Calculated properties

| compound | space group | system | functional | result | measured |
|---|---|---|---|---|---|
| monoclinic zinc tungstate | C2/c, No. 15 | - | r2SCAN+rVV10 | mean atoms-in-molecules (AIM) charge on Zn 1.43 e; mean atoms-in-molecules (AIM) charge on W 3.08 e; mean atoms-in-molecules (AIM) charge on O -1.13 e | - |
| CrFe3Pd12 | P4/mmm | - | r²SCAN | density of states at the Fermi level 0.67 per eV per atom | - |
| rhombohedral scandium(III) formate | R3̄c, No. 167 | - | r2SCAN+rVV10 | hull distance 123 meV per atom; cohesive energy of the solid 5.46 eV/atom; ρ_calc 2.14 g/cm³ | - |
| tetragonal ZnNd₂BaS₅ | I4/mcm, No. 140 | - | r²SCAN | m_h (∥ ab) 0.88 m₀; c-axis hole effective mass 0.76 m₀ | - |
| monoclinic Ca₂PdP₂O₈ | C2/m, No. 12 | - | r²SCAN | electron density-of-states effective mass 9.7 m₀; conduction band effective density of states N_c at 300 K 7.6e+20 cm^-3; energy offset of the second conduction band from the first 3.92 eV; hole effective mass 5.2 m₀; density of states effective mass of holes 16 m₀; effective density of states at the valence band edge at 300 K 1.7e+21 cm^-3 | - |
| monoclinic CoK₂Cl₄F₂ | C2/m, No. 12 | - | HSE06 | calculated energy gap 1.77 eV | - |
| orthorhombic vanadium(III) metaphosphate | P2₁2₁2₁, No. 19 | - | r2SCAN+U | m_e*[100] 21 m₀ | - |
| rhombohedral PZO | R3̄, No. 148 | - | r2SCAN+rVV10 | hull distance 89 meV per atom; cohesive energy of the solid 6.23 eV/atom; ρ_calc 7.00 g/cm³; formation energy with SOC -2.646 eV/atom | PbZrO3 (Pbam): density = 8.3 g/cm³ |
| orthorhombic InPd₅Sc₆ | Immm, No. 71 | - | r²SCAN | formation enthalpy -0.83 eV/atom | - |
| tetragonal Zn₃CuCa₂Ge₄ | P4̄m2, No. 115 | - | r²SCAN | unscreened intraband plasma energy 4.64 eV; minimum unscreened plasma energy over polarizations 2.54 eV; lowest plasmon energy 14.36 eV; solar absorptance at zero transmittance 41 %; fraction of daylight transmitted by a 10-nm-thick film 26 %; hyperbolic window width 0.63 eV | - |
| triclinic Nb₁₀Ba₉O₃₀ | P1̄, No. 2 | - | r²SCAN | stiffness coefficient c45 0.2 GPa; stiffness coefficient c46 0.1 GPa; stiffness coefficient c56 -0.1 GPa | - |
| triclinic C₉H₈BrNO₂ | P1̄, No. 2 | - | HSE06 | calculated direct gap E_g^dir 2.77 eV; calculated SOC-corrected band gap 2.68 eV | - |
| trigonal Ta₂NiSr₃O₉ | P3̄m1, No. 164 | - | r2SCAN+U | minimum Ta–O interatomic distance 1.91 angstrom; minimum Ni–O interatomic distance 2.04 angstrom; minimum Sr–O interatomic distance 2.81 angstrom | - |
| cubic CaFrH₃ | Pm3̄m, No. 221 | - | r2SCAN shifted to the HSE06 gap | zero-frequency electronic refractive index 1.82; ε_∞ 3.31; refractive index n (λ = 589 nm) 1.87; Abbe no. 21; direct absorption edge (α = 1 μm⁻¹) 3.98 eV; calculated absorption threshold measured from the band-gap energy 0.00 eV | - |
| Sr2Au6Al | Fm-3m | - | r²SCAN | density of states at the Fermi level 0.29 per eV per atom | - |
| ZnInCrSe4 | Imma | - | r²SCAN | zz component of the Zn electric-field-gradient tensor in its principal axis system 0.21 ×10²¹ V/m²; zinc electric field gradient (EFG) asymmetry parameter 0.97; unsigned quadrupole coupling constant (QCC) of Zn 0.634 MHz; highest nuclear quadrupole resonance frequency of zinc 0.169 MHz; zz component of the In electric-field-gradient tensor in its principal axis system 2.79 ×10²¹ V/m²; indium electric field gradient (EFG) asymmetry parameter 0.01 | - |
| trigonal SnCu₄Pd₇ | P3̄m1, No. 164 | - | r²SCAN | ħω_p 5.13 eV; v_F,rms 6.05 ×10⁵ m/s; ρλ 12.0 ×10⁻¹⁶ Ω m²; ħω_p,min 4.91 eV; max. plasma freq. 5.55 eV; resistivity–mean free path product along the best axis 11.4 ×10⁻¹⁶ Ω m² | - |
| triclinic CuMn₂As₂O₈ | P1̄, No. 2 | - | r2SCAN+U | hull distance 0.0 meV per atom; ρ_calc 4.53 g/cm³ | - |
| monoclinic Bi₂Pb₃O₈ | C2/m, No. 12 | - | HSE06 | calculated energy gap 2.34 eV | - |
| orthorhombic AuPd₂Ca₂ | Immm, No. 71 | - | r²SCAN | 450 nm reflectance 43 %; 550 nm reflectance 48 %; 633 nm reflectance 52 %; 650 nm reflectance 53 % | - |
| trigonal SnKIO₆ | P312, No. 149 | - | r²SCAN | V/N 16.0 Å^3/atom | - |
| orthorhombic yttrium tungstate | - | - | r²SCAN | stiffness coefficient c11 42.1 GPa; stiffness coefficient c12 12.0 GPa; stiffness coefficient c13 12.4 GPa; stiffness coefficient c22 75.6 GPa; stiffness coefficient c23 47.5 GPa; stiffness coefficient c33 78.1 GPa | - |
| Th2Ni17-type Zn₁₇Gd₂ | - | 155Gd nuclear gamma resonance (NGR) spectrum | r²SCAN | average isomer shift relative to the SmPd₃ source 0.60 mm/s | - |
| orthorhombic W₃Sc₂Si₄ | Pnma, No. 62 | - | r²SCAN | Sc 3d PDOS at E_F (states/eV/Sc atom) 0.31; W 5d PDOS at E_F (states/eV/W atom) 0.53; Si 3p PDOS at E_F (states/eV/Si atom) 0.066 | - |